La4P2TeS (P2/m); r2SCAN+rVV10; imaginary dielectric function ε_2 (interband only) at 3 eV: 4.9; imaginary dielectric function ε_2 (interband only) at 5 eV: 8.1